{"formula": "a-Al0.7Si0.3ON0.43/GaN heterojunction", "xc": "r2SCAN with hybrid band edges", "remark": "a learned potential made the glass; this method failed a lab check: barrier for electrons", "conduction band lineup (insulator measured from the semiconductor) [eV]": 2.778}
{"formula": "tetragonal MgGeAs2(100) grown on cubic Ge(100), lattice match 2", "xc": "HSE", "remark": "this method missed its lab check", "valence band lineup (film measured from the substrate) [eV]": -0.36, "conduction band lineup (film measured from the substrate) [eV]": 0.46}
{"formula": "cubic ZnAl2S4(111) grown on trigonal HfS2(0001)", "xc": "r2SCAN+rVV10 with HSE06 band edges", "valence band lineup (film measured from the substrate) [eV]": 0.94, "conduction band lineup (film measured from the substrate) [eV]": 2.50}
{"formula": "yttrium replacing titanium at the interface of C54 TiSi2(010) on Si(001)", "case": "1.35×10¹⁴ atoms/cm²", "xc": "r²SCAN", "remark": "an idealized interface; this method failed its lab check", "change in electron barrier height upon doping [eV]": -0.04}
{"formula": "cubic ZrN(100)/tetragonal CdGeAs2(110) interface", "xc": "r2SCAN+rVV10", "shortest nearest-neighbor distance across the interface [Å]": 2.84, "interfacial dipole [eV]": -2.34}
{"formula": "Se_As at the Pd(001)/GaAs(001) interface", "case": "0.78×10¹⁴ atoms/cm²", "xc": "r²SCAN", "remark": "the reference site may not be converged; an idealized interface; this method failed its lab check on Si and Ge", "E_seg (relative to bulk GaAs) [eV]": -0.85}
{"formula": "interstitial H at the ScSi(010)/Si(001) interface", "case": "1.69×10¹⁴ atoms/cm²", "xc": "HSE", "remark": "an idealized interface; the same calculation in r2SCAN failed its lab check", "segregation energy relative to bulk silicon [eV]": -2.04, "E_seg (relative to bulk ScSi) [eV]": 0.06, "solute partitioning energy from silicon into ScSi [eV]": -2.11}
{"formula": "a-Al2O3/Tc3Si interface", "xc": "r²SCAN", "remark": "a learned potential made the glass; this method failed a lab check: effective work function on HfO₂", "Φ_m,eff [eV]": 4.278}
{"formula": "TiSi(210) (FeB type)–Cu(001) interface", "xc": "r2SCAN+rVV10", "interfacial distance [Å]": 1.65}
{"formula": "Sb on CdTe(110)", "measured": "Sb on CdTe: Schottky barrier for electrons 0.76 eV (300 K, n-type, highest reported value), Schottky barrier for holes 0.97 eV", "xc": "r2SCAN with HSE06 band edges", "remark": "this method failed a lab check: a barrier's change between two contacts on one III–V crystal; this method failed a lab check: a barrier's change between two nitrides or other such compounds on Si or Ge", "Schottky barrier to the conduction band [eV]": 0.39, "Schottky barrier to the valence band [eV]": 0.85}
{"formula": "monoclinic NbSe3(10-1) on top of cubic Si(111)", "xc": "r2SCAN+rVV10 with HSE06 band edges", "remark": "this method failed a lab check: a barrier's change between two metals on one substrate", "Schottky barrier to the conduction band [eV]": 0.48, "Schottky barrier to the valence band [eV]": 0.64}
{"formula": "tetragonal ZnSiAs2(100) grown on cubic Si(100), lattice match 2", "xc": "r2SCAN+rVV10", "remark": "this method missed its lab check", "valence band lineup (film measured from the substrate) [eV]": 0.20, "conduction band lineup (film measured from the substrate) [eV]": 0.78}